DFT results

the reaction Ru(Me-amd)2(CO)2* → Ru(Me-amd)(CO)2* + Me-amd* on Al-terminated RuAl(100) precovered with 2.5 CH3 per nm², 1.61 nm² cell, Me-amd: N,N'-dimethylacetamidinate | rev-vdW-DF2 (remark: this method missed its lab check on clean surfaces' barriers; the barrier may be far too high, as the path may not begin at the reactant's lowest pose; DFT didn't follow the whole path) | transition-state energy relative to the adsorbed reactant: 0.87 eV
indium gallium zinc oxide (space group #10), nearest-neighbor Sn_Ga–V_In pair, with its cations ordered, on the In site with 6 O neighbours at a mean 2.19 Å, net spin 1 μB at charge -1 and 0 μB at charge -2 | HSE06 (remark: the same atoms are lower as another defect; such values missed their lab check) | effective vibrational quantum ħΩ at charge -1 along the generalized coordinate Q between charge states -1 and -2: 27 meV | relaxation energy in charge state -2, from the equilibrium geometry of charge state -1: 1.21 eV | Huang–Rhys factor for lattice relaxation after the charge-state change -1 → -2, evaluated in charge state -2: 33 | effective vibrational quantum ħΩ at charge -2 along the generalized coordinate Q between charge states -1 and -2: 33 meV
cubic SrTiO3 (Pm-3m) doped with Ta on 3.7% of the Ti sites (6.2×10²⁰ cm⁻³), periodic array of neutral dopants, at the undoped r2SCAN lattice, no spin-orbit coupling | LAK on r2SCAN geometries (remark: not checked against measurements; forms that distort the whole host were lower) | VBM shift upon doping, with host-core alignment: -0.047 eV | fraction of spectral weight preserved at the valence band edge: 100 % | Ta character at the top of the valence band: 0.0 % | CBM energy of the doped crystal relative to the pristine CBM, after alignment at the host cores: 0.031 eV | spectral weight retained by the conduction band edge: 99 % | fraction of the conduction band edge state on tantalum: 2.0 %
amorphous indium-zinc oxide (2:1 In:Zn), In atom (with a share of the trapped electrons; neighbours O at 2.09, 2.14, 2.17 and 2.31 Å; nearest metal In at 2.83 Å; 2.7 Å from the defect) at interstitial H (charge -1; as a hydroxyl; nearest metals Zn at 2.4 Å, In at 2.6 Å, In at 2.7 Å, Zn at 2.8 Å and In at 2.9 Å) | r²SCAN (remark: not checked against measurements; a learned potential made the glass; it may ionize in a larger cell; metals trap two of the electrons, and in HSE06 such forms are almost never as stable as charge +1; includes a lasting rearrangement of the glass; without the cell's charged background, about 0.2 eV higher per unit of positive charge; with the core hole its sign may differ) | ΔEB(In 1s, initial state) with respect to the pristine-film In average: 0.33 eV | initial-state chemical shift of the In 1s XPS binding energy from the same atom's defect-free value: 0.57 eV
Zn2SnO4 (P4122) with 6.25% of the Zn sites occupied by Ce (1.5×10²¹ cm⁻³), periodic array of neutral dopants, site beside 4 O, at the undoped r2SCAN lattice, site symmetry 2, no spin-orbit coupling | TASK on r2SCAN geometries (remark: not checked against measurements) | Fermi level position above the CBM: 1.222 eV
Mo(cyclo[CCHCHCHCH]) adsorbed on Mo/Si-terminated tetragonal MoSi2(110) | optB88-vdW//rev-vdW-DF2 (remark: the same calculation in rev-vdW-DF2 missed its lab check) | formation energy relative to Mo(s), CH4(g) and H2(g): 5.54 eV
1.3×10²¹ cm⁻³ Mg-doped SiC (polytype 4H, P63mc, C-site dopant fraction 2.78%), periodic array of neutral dopants, site beside 4 Si (quasi-cubic), at the undoped r2SCAN lattice, site symmetry 1, no spin-orbit coupling | r²SCAN (remark: not checked against measurements; another form is close in energy, and other methods may prefer it) | calculated mean energy of the second-lowest impurity band in the gap above the valence band edge: 1.84 eV | calculated lower edge of the second-lowest in-gap impurity band relative to the valence band maximum: 1.70 eV | calculated E_top(second-lowest impurity band, in gap) − E_VBM: 1.99 eV | occupancy of the second-lowest band of impurity states in the forbidden gap: 100 % | Mg character of the second-lowest impurity band in the band gap: 3 % | Mg neighbor projection of the second-lowest in-gap impurity band: 34 %
monoclinic hafnium dioxide, nearest-neighbor La_Hf–Zr_Hf pair, net spin 2 μB at charge +1 and 1 μB at charge 0 | HISS | generalised configuration coordinate offset ΔQ between the +1 and 0 charge states: 2.64 amu^½ Å | maximum ionic displacement between the +1 and 0 charge states: 0.28 angstrom